* Ge(111), with one H on each top Ge atom, band of the bend of GeH bonded to three Ge (2 modes per cell) at the reacting site before the step Ge-H* + HfCl4 → Ge-HfCl3* + HCl, 1.2 nm² cell: rev-vdW-DF2 (remark: not checked against measurements) infrared intensity I⊥ (per cell, field perpendicular to the surface plane) 0.0 km/mol
* LiF(100) surface, reaction Li(PMe3)* + F* → Li vacancy + LiF(PMe3)(g) at a top Li atom (originally bonded to 5 F), A = 1.18 nm² per surface cell: HSE06-D3(BJ)//r2SCAN+rVV10 (remark: not checked against measurements) energy required for desorption of the etch product 4.09 eV
* complex formation in water (C3H5O3⁻ + [Ru(H2O)6]³⁺ ⇌ [Ru(C3H5O3)(H2O)4]²⁺ + 2 H2O), ligand, in any protonation state: L-lactate: ωB97M-V/SMD//B3LYP-D4 with 12 explicit outer waters (remark: this method missed its lab check; the method's mean absolute error on like measurements is 1.8 log units; a structure keeps a stray imaginary mode) log10 K_assoc at T = 25 °C 6.3, ΔG° of reaction at 25 °C -35.9 kJ/mol
* isolated neutral Zn–Nb atom pair, for the lowest state found, signed by the polarity of the niobium end: scalar-relativistic r2SCAN permanent dipole moment (PDM) at R = 0.3 Å -0.33 D, permanent dipole moment (PDM) at R = 0.35 Å -0.88 D, permanent dipole moment (PDM) at R = 0.4 Å -0.20 D, permanent dipole moment (PDM) at R = 0.45 Å 4.34 D, permanent dipole moment (PDM) at R = 0.5 Å 3.58 D, permanent dipole moment (PDM) at R = 0.6 Å 3.87 D
* ZnEt2 adsorbed on bare bixbyite In2O3(111), coverage 0.56 per nm², reacted: split into ZnC2H5 (on O) and C2H5 (on O), 1 Zn-C bond opened: r2SCAN+rVV10 (remark: not checked against measurements; electrons probably enter the slab's conduction band, so it's sensitive to the cell and method; other products may be lower) reactive adsorption energy from the gas (negative if exothermic) -2.58 eV
* wurtzite gallium nitride (P6_3mc), N antisite on the Ga site (NGa), charge +1, spin 1/2, about C3v symmetry, nucleus: Ga with 4 N at 1.87 to 1.96 Å, 3.51 Å from the atom with the most spin, mean of 3 alike: DD-PBE0 on HSE06 geometries (remark: the isotropic part lacks core polarization) ⁶⁹Ga isotropic hyperfine coupling -26.4 MHz, anisotropic part (A∥ − a_iso)/2 of the ⁶⁹Ga hyperfine interaction -0.91 MHz
* amorphous InGaZnO4 of low density (4.75 g/cm³), O atom (bonded to 2 In and 1 Zn; 3.05 Å from the defect) at interstitial H (charge +1; as a hydroxyl; nearest metals Zn at 2.3 Å, Zn at 2.4 Å, In at 2.6 Å, Zn at 2.7 Å and Ga at 2.9 Å): DFT (r2SCAN) (remark: such values missed their lab check; a learned potential made the glass) ¹⁷O quadrupolar coupling constant C_Q 5.21 MHz, quadrupolar asymmetry parameter ηQ 0.10
* regular In–O bond near the interface between amorphous InGaZnO4 and amorphous Al2O3 on top of it, 3.3 Å into the amorphous InGaZnO4 from interface 2, total charge 0, reaction: In-O + HF → In-F + H-O: DFT (r2SCAN) (remark: one path at one site in one model; the start was held apart, and is no minimum; the start is hardly a minimum; more than one step, with one saddle converged; the path dips below its start; only H's modes are counted; not checked against measurements) ΔZPE of the forward barrier for H 0.028 eV, ZPE correction to the forward barrier (D) 0.020 eV, zero-point energy correction to the reverse barrier for hydrogen -0.015 eV, zero-point shift of the backward barrier, ²H -0.011 eV, ZPE correction to the reaction energy (H) 0.043 eV, zero-point energy contribution to ΔE of reaction, with deuterium 0.031 eV